At the HSE06 at r²SCAN's lattice level, B on Ga's site next to interstitial Ga in wurtzite GaN (P63mc) (charge +1, Cs symmetry) shows a B–N bond length at the defect of 1.268 Å.